{"compound": "Co at the Σ19 (331) symmetric tilt boundary about the [1-10] axis in fcc Cu", "system": "solute replacing Cu at 3.3 Å from the GB plane, coverage of 1 atom per 1.11 nm²", "method": "r2SCAN", "remark": "this method missed its lab check", "energy of the segregated solute minus that of the solute on a substitutional site in bulk Cu [eV]": 0.00}